DFT results

Sc₄C₂SSe (P-6m2), (11-20)-oriented surface, 5.2 Å thick by HISS+SOC => calculated lowest direct band-gap energy E_dir 1.426 eV
ScAgSnS₃ (Cmcm), (010)-oriented surface, 20.5 Å thick by r2SCAN => calculated lowest direct band-gap energy E_dir 1.577 eV